Simulation summary

SevenNet-l3i5 (machine-learned potential) predicts that manganese silicide (MnSi) in P63/mmc (initial structure: wurtzite) has a formation enthalpy of 0.2 eV per atom. Experimentally, MnSi (P213) has a formation enthalpy of -60.7 kJ/mol, or -0.315 eV/atom (298 K).
DFT-PBE predicts that In2GaAs3 in P3m1 (P3m1-ordered, unlike-pair fraction 17%) has a formation enthalpy of -0.2 eV per atom.
DFT-PBEsol predicts that ordered In0.5Ga0.5P0.5As0.5 in Cm has a formation enthalpy of -0.3 eV per atom.
MACE-MPA-0 (machine-learned potential) predicts that IrPt7Si8 in Pm has a formation enthalpy of -0.7 eV per atom.
r2SCAN+rVV10 predicts that Ge2SbGaTe5 in P3m1 (remark: doubtful: it includes the strain energy of another functional's geometry) has a formation enthalpy of -0.1 eV per atom.
DFT (r2SCAN) predicts that TaNb2P3 in Fdd2 has a formation enthalpy of -1.1 eV per atom.
r2SCAN+SOC predicts that MgPbSSe in R3m (remark: doubtful: it includes the strain energy of another functional's geometry) has a formation enthalpy of -1.0 eV per atom.
DFT-PBEsol predicts that Ag2CuIn in P3m1 has a formation enthalpy of 0.1 eV per atom.
DFT-PBEsol predicts that V3As2Se3 in P-62m (remark: not the ground state) has a formation enthalpy of -0.3 eV per atom.
rev-vdW-DF2 gives ordered TiS0.25Se0.25Te1.5 in Pm a formation enthalpy of -0.7 eV per atom.
DFT (r2SCAN) predicts that Mg2Cd2CaZnSe6 in Cm has a formation enthalpy of -1.2 eV per atom.
DFT-PBEsol gives ordered PbZr0.5Ti0.5O3 in P4/mmm a formation enthalpy of -2.4 eV per atom.
PBE+D3(BJ) gives ordered Hf0.5Zr0.5SiO4 in Pmm2 a formation enthalpy of -2.7 eV per atom.
SevenNet-l3i5 (machine-learned potential) predicts that Ba3EuSi8 in Cmmm has a formation enthalpy of -0.4 eV per atom.
DFT-PBEsol predicts that ordered Ge0.5Sn2.5N4 in I-4 (remark: doubtful: it includes the strain energy of another functional's geometry) has a formation enthalpy of 0.1 eV per atom.
DFT-PBE gives NiCoB2 in I-4m2 a formation enthalpy of -0.3 eV per atom.
DFT-PBEsol predicts that ordered Ge1.5Si1.5N4 in C2 (remark: doubtful: it includes the strain energy of another functional's geometry) has a formation enthalpy of -0.6 eV per atom.
DFT (r2SCAN) gives Au2Ge2S5 in P-3m1 (remark: doubtful: it includes the strain energy of another functional's geometry) a formation enthalpy of 0.1 eV per atom.
SCAN gives L12 VPd3 a formation enthalpy of -0.3 eV per atom.
rev-vdW-DF2 predicts that Ga2AlBN4 in Cm (remark: doubtful: it includes the strain energy of another functional's geometry) has a formation enthalpy of -0.8 eV per atom.
DFT-PBEsol gives Nb2S5 in I4/mmm a formation enthalpy of -0.6 eV per atom.
DFT-PBEsol gives Nb2MoN3 in P-6m2 a formation enthalpy of -1.0 eV per atom.
DFT-PBEsol predicts that Al4As3P in P3m1 has a formation enthalpy of -0.5 eV per atom.
DFT (r2SCAN) predicts that ordered CoNiSi3.5Ge0.5 in Fmm2 has a formation enthalpy of -0.4 eV per atom.
DFT (r2SCAN) gives CdZn5O6 in P3m1 a formation enthalpy of -1.5 eV per atom.
MACE-MPA-0 (machine-learned potential) predicts that Hf4Zr2NbN7 in C2/m has a formation enthalpy of -1.7 eV per atom.
r2SCAN+D3(BJ) predicts that CuGaI4 in P2/m has a formation enthalpy of -0.5 eV per atom.
PBE+U predicts that AgMnTiO4 in Pnma has a formation enthalpy of -2.2 eV per atom.
PET-MAD-S 1.6 (machine-learned potential) gives ZrSnTe4 in P-4m2 a formation enthalpy of -0.4 eV per atom.
MACE-MPA-0 (machine-learned potential) predicts that trigonal platinum dibismuthide in P31m has a formation enthalpy of -0.2 eV per atom.
PET-OMAD-S (machine-learned potential) gives ordered Sn0.375Ge0.375Si0.25 in P3m1 a formation enthalpy of 0.1 eV per atom.
MACE-MPA-0 (machine-learned potential) gives PbTaAsO6 in P312 a formation enthalpy of -2.0 eV per atom.